Within r2SCAN+SOC, IrO2 (P42/mnm) (+2% uniaxial strain along [100]) is found to have a mean density of states in a window of roughly ±0.2 eV centred on E$_{F}$ of 0.456 states/eV per atom, a strain energy of 1.382 meV/atom and a stress along the uniaxial loading direction (positive for tension) of 2.135 GPa. Within DFT-PBEsol, IST (Immm) (at a pressure of 2 GPa) is found to have a mean density of states in a window of roughly ±0.2 eV centred on E$_{F}$ of 0.279 states/eV per atom. Within DFT-PBEsol, CsCl-type RhIn (under biaxial strain of -1.6% in the (110) plane) is found to have a mean density of states in a window of roughly ±0.2 eV centred on E$_{F}$ of 0.561 states/eV per atom, an average Fermi velocity of 4.197 10⁵ m/s, a strain energy of 6.956 meV/atom and an average in-plane stress (tensile positive) of -4.632 GPa. Hf$_{2}$PdN (R-3m) was studied in TM, where its mean density of states in a window of roughly ±0.2 eV centred on E$_{F}$ equals 0.536 states/eV per atom and its average Fermi velocity equals 4.069 10⁵ m/s. Within DFT-r2SCAN, Sr$_{2}$Rh$_{3}$Zn (R-3m) is found to have a mean density of states in a window of roughly ±0.2 eV centred on E$_{F}$ of 0.767 states/eV per atom, a ħω_p (directional average) of 3.095 eV, a Drude plasma frequency for light polarized in the basal plane of 3.567 eV, an ω$_{p}$ ∥ c of 1.814 eV, a direction-averaged ρλ of 21.80 10⁻¹⁶ Ω m² and a basal-plane ρλ of 16.74 10⁻¹⁶ Ω m². Ti2NiAu (P4mm) was studied in DFT-HSE06, where its mean density of states in a window of roughly ±0.2 eV centred on E$_{F}$ equals 0.480 states/eV per atom and its average Fermi velocity equals 4.252 10⁵ m/s. La$_{2}$Pt$_{2}$Zn (Immm) was studied in DFT-r2SCAN, where its mean density of states in a window of roughly ±0.2 eV centred on E$_{F}$ equals 0.675 states/eV per atom, its G$_{H}$ equals 27.97 GPa, its isotropic Young's modulus in the Voigt–Reuss–Hill (VRH) scheme equals 76.61 GPa, its Poisson's ratio (Hill) equals 0.369, its speed of sound (longitudinal, polycrystalline) equals 3.556 km s⁻¹ and its isotropic aggregate V$_{S}$ equals 1.618 km s⁻¹. Mg$_{2}$Sc$_{2}$Pt$_{3}$ (R-3m) was studied in DFT-PBEsol, where its mean density of states in a window of roughly ±0.2 eV centred on E$_{F}$ equals 0.534 states/eV per atom, its G$_{H}$ equals 42.28 GPa, its isotropic Young's modulus in the Voigt–Reuss–Hill (VRH) scheme equals 112.3 GPa, its elastic stiffness constant C$_{11}$ equals 180.2 GPa, its elastic stiffness constant C$_{12}$ equals 94.56 GPa and its elastic stiffness constant C$_{13}$ equals 70.96 GPa. CMo2 (P-3m1) was studied in DFT-HSE06, where its mean density of states in a window of roughly ±0.2 eV centred on E$_{F}$ equals 0.385 states/eV per atom and its average Fermi velocity equals 7.653 10⁵ m/s. Within r2SCAN+SOC, TaZr$_{2}$ (I4/mmm) is found to have a mean density of states in a window of roughly ±0.2 eV centred on E$_{F}$ of 1.366 states/eV per atom. BaCoCuP$_{2}$ (I-4m2) was studied in r2SCAN+rVV10, where its mean density of states in a window of roughly ±0.2 eV centred on E$_{F}$ equals 0.737 states/eV per atom. Within DFT-r2SCAN, RuSn2 (I4/mcm) (-1.6% biaxial strain in the (100) plane) is found to have a mean density of states in a window of roughly ±0.2 eV centred on E$_{F}$ of 0.616 states/eV per atom, a strain energy of 8.112 meV/atom and an average in-plane stress (tensile positive) of -4.269 GPa. Within r2SCAN-L, Zr$_{3}$Ag (Pm-3n) (constrained to the Zr$_{3}$Zn lattice) is found to have a mean density of states in a window of roughly ±0.2 eV centred on E$_{F}$ of 1.291 states/eV per atom. Within DFT-PBEsol, Zr$_{3}$MoAu$_{2}$ (P4/mmm) is found to have a mean density of states in a window of roughly ±0.2 eV centred on E$_{F}$ of 0.903 states/eV per atom, a G$_{H}$ of 38.72 GPa, an isotropic Young's modulus in the Voigt–Reuss–Hill (VRH) scheme of 107.1 GPa, an elastic stiffness constant C$_{11}$ of 199.4 GPa, an elastic stiffness constant C$_{12}$ of 133.0 GPa and an elastic stiffness constant C$_{13}$ of 129.7 GPa. diiron silicide (P-3m1) was studied in DFT-r2SCAN (remark: doubtful), where its mean density of states in a window of roughly ±0.2 eV centred on E$_{F}$ equals 0.359 states/eV per atom, its degree of spin polarisation around E$_{F}$ equals 58.30 % and its maximum atom-resolved spin moment equals 2.773 Bohr magnetons. Within DFT-PBEsol, Nb$_{3}$C$_{2}$ (P-3m1) is found to have a mean density of states in a window of roughly ±0.2 eV centred on E$_{F}$ of 0.559 states/eV per atom, a ħω_p (directional average) of 4.316 eV, a Drude plasma frequency for light polarized in the basal plane of 4.855 eV, an ω$_{p}$ ∥ c of 2.960 eV, a direction-averaged ρλ of 11.39 10⁻¹⁶ Ω m² and a basal-plane ρλ of 9.286 10⁻¹⁶ Ω m². Within AM05, SrAg$_{2}$PbS$_{4}$ (I-42m) (+1.5% strain along [100], no Poisson relaxation) is found to have a mean density of states in a window of roughly ±0.2 eV centred on E$_{F}$ of 0.586 states/eV per atom. NiCu (P-6m2) (constrained to the PdCu lattice) was studied in PBEsol+SOC, where its mean density of states in a window of roughly ±0.2 eV centred on E$_{F}$ equals 1.315 states/eV per atom, its maximum atom-resolved spin moment equals 0.293 Bohr magnetons and its highest atom-resolved orbital moment m$_{L}$ in absolute value equals 0.053 Bohr magnetons. SrCo$_{2}$B$_{2}$N (I4/mmm) (at a pressure of 5 GPa) was studied in DFT-r2SCAN, where its mean density of states in a window of roughly ±0.2 eV centred on E$_{F}$ equals 0.708 states/eV per atom. Zr$_{2}$Ni$_{2}$GeSi (P4mm) (constrained to the Nb$_{2}$Ni$_{2}$GeSi lattice) was studied in DFT-r2SCAN, where its mean density of states in a window of roughly ±0.2 eV centred on E$_{F}$ equals 0.558 states/eV per atom, its ħω_p (directional average) equals 3.035 eV, its Drude plasma frequency for light polarized in the basal plane equals 2.996 eV, its ω$_{p}$ ∥ c equals 3.111 eV, its direction-averaged ρλ equals 18.36 10⁻¹⁶ Ω m² and its basal-plane ρλ equals 18.60 10⁻¹⁶ Ω m². HfSeTe (P-3m1) was studied in rVV10, where its mean density of states in a window of roughly ±0.2 eV centred on E$_{F}$ equals 0.252 states/eV per atom. ZnRh3 (I4/mmm) was studied in optB88-vdW, where its mean density of states in a window of roughly ±0.2 eV centred on E$_{F}$ equals 0.764 states/eV per atom and its average Fermi velocity equals 3.240 10⁵ m/s. BaCrNiAs2 (I-4m2) was studied in DFT-r2SCAN (remark: doubtful), where its mean density of states in a window of roughly ±0.2 eV centred on E$_{F}$ equals 0.343 states/eV per atom, its degree of spin polarisation around E$_{F}$ equals 97.72 % and its maximum atom-resolved spin moment equals 2.874 Bohr magnetons. LuCuGa (P6$_{3}$/mmc) was studied in DFT-PBEsol, where its mean density of states in a window of roughly ±0.2 eV centred on E$_{F}$ equals 0.517 states/eV per atom, its G$_{H}$ equals 59.86 GPa, its isotropic Young's modulus in the Voigt–Reuss–Hill (VRH) scheme equals 148.9 GPa, its elastic stiffness constant C$_{11}$ equals 206.2 GPa, its elastic stiffness constant C$_{12}$ equals 68.56 GPa and its elastic stiffness constant C$_{13}$ equals 58.80 GPa.